First-principles data

We ran DFT (LDA) on an indium-on-mercury substitution in ordered Cd0.5Hg0.5Te (R3m, No. 160) (site fraction 1/7) (remark: doubtful: it includes the strain energy of another functional's geometry) and found that its substitution energy is 0.07 eV.
When an aluminum-on-silicon substitution in willemite-II Si3N4 (site fraction 1/24) is calculated with DFT-PBE (remark: doubtful: it includes the strain energy of another functional's geometry), the substitution energy is 0.85 eV.
When Sn substituting for In (site 2 of 2) in In5GaN6 (P31m) (1 in 15) is calculated with MACE-MPA-0 (machine-learned potential), the substitution energy is 0.49 eV.
When a gallium-on-tin substitution (site 1 of 2) in Ag11CuSn4 intermetallic (Fmm2, No. 42) (site fraction 1/8) is calculated with vdW-DF-cx (remark: doubtful: it includes the strain energy of another functional's geometry), the substitution energy is 0.02 eV.
When a tin-on-bismuth substitution in ScBi2AlO6 (scandium bismuth aluminum oxide) (R-3, No. 148) (site fraction 1/8) is calculated with SevenNet-l3i5 (machine-learned potential), the substitution energy is 0.36 eV.
When a silicon-on-nitrogen substitution (next to 1 Ga and 3 In) in ordered In0.5Ga0.5N (P3m1, No. 156) (1 in every 18, with +0.75% equibiaxial strain parallel to (0001) in the ordered crystal's frame) is calculated with LAK (remark: doubtful: it includes the strain energy of another functional's geometry), the substitution energy is 5.66 eV.
When a germanium-on-aluminum substitution (site 2 of 3) in GaAl6 intermetallic (R-3m, No. 166) (site fraction 1/24) is calculated with DFT-PBEsol, the substitution energy is 0.32 eV.
We ran r2SCAN+SOC on a phosphorus-on-selenium substitution in MgHgSeTe (R3m, No. 160) (site fraction 1/7) (remark: doubtful: it includes the strain energy of another functional's geometry) and found that its substitution energy is 1.91 eV.
When a lead-on-scandium substitution in ScBiO3 (scandium bismuth oxide) (R3c, No. 161) (site fraction 1/6) is calculated with PET-OMat-S (machine-learned potential), the substitution energy is 7.32 eV.
When a molybdenum-on-niobium substitution (site 2 of 2) in LaYNb2O8 (lanthanum yttrium niobium oxide) (C2, No. 5) (site fraction 1/4) is calculated with DFT-PBEsol, the substitution energy is 3.22 eV.
We ran PET-OMAD-S (machine-learned potential) on a germanium-on-antimony substitution in zinc blende InSb (site fraction 1/16) and found that its substitution energy is 0.72 eV.
When a hydrogen-on-fluorine substitution in rock salt LiF (site fraction 1/27) is calculated with DFT (r2SCAN), the substitution energy is 5.53 eV.
We ran DFT-PBEsol on Sn substituting for Sb (next to 6 Sb) in BiSb3 (R3m) (1 in 21) and found that its substitution energy is -0.06 eV.
We ran DFT (r2SCAN) on a magnesium-on-tin substitution in rock salt SnSb (site fraction 1/16) and found that its substitution energy is -0.38 eV.
We ran SevenNet-l3i5 (machine-learned potential) on Cd substituting for Ag in CaAgP (P-62m) (1 in 9) and found that its substitution energy is 0.03 eV.
We ran SevenNet-l3i5 (machine-learned potential) on a platinum-on-palladium substitution in PdTe2 (palladium telluride) (Pa-3, No. 205) (site fraction 1/8) and found that its substitution energy is 0.03 eV.